Ca3Hf3MoN8 in R-3m / r2SCAN meta-GGA / rigidity modulus: 126 GPa / Young's modulus: 304 GPa / negative ratio of transverse to axial strain: 0.20 / density ρ: 7.20 g/cm^3 / bulk modulus B: 169 GPa / universal anisotropy index (5G_V/G_R + K_V/K_R − 6): 0.24
CaTiTeO6 in P-31c / r2SCAN meta-GGA / rigidity modulus: 54.0 GPa / Young's modulus: 139 GPa / negative ratio of transverse to axial strain: 0.29 / density ρ: 4.48 g/cm^3 / bulk modulus B: 99.5 GPa / universal anisotropy index (5G_V/G_R + K_V/K_R − 6): 0.92
Ba2SbO4 in I4/mmm / r2SCAN meta-GGA / rigidity modulus: 50.3 GPa / Young's modulus: 130 GPa / negative ratio of transverse to axial strain: 0.29 / density ρ: 6.34 g/cm^3 / bulk modulus B: 105 GPa / universal anisotropy index (5G_V/G_R + K_V/K_R − 6): 0.12
Y5Al2As in I4/mcm / r2SCAN meta-GGA / rigidity modulus: 28.8 GPa / Young's modulus: 74.0 GPa / negative ratio of transverse to axial strain: 0.28 / density ρ: 4.65 g/cm^3 / bulk modulus B: 56.9 GPa / universal anisotropy index (5G_V/G_R + K_V/K_R − 6): 2.2